Calculated properties

## a single Ti adatom on Ti(0001)
DFT-PBEsol results
remark: the program warned about an electronic state
minimum adatom–Ti distance in the ground-state adsorption geometry: 2.22 Å
height h at the preferred adsorption site, above the top atom of the clean surface: 1.80 Å
magnitude of the adatom's Hirshfeld magnetic moment (spin only) at the lowest-energy site: 1.16 μ_B

## Sb monomer on bare TiN(100)
r²SCAN+rVV10 results
remark: the program warned about an electronic state
adatom–Ti bond length (shortest) at the lowest-barrier diffusion transition state: 2.84 Å
perpendicular height at the transition state for the most favourable hop, referenced to the clean surface's highest atom: 2.41 Å
Bader charge at the saddle point for the most favorable hop: -0.54 e
abs(μ_spin) on the adatom (Hirshfeld, easiest-hop saddle): 0.81 μ_B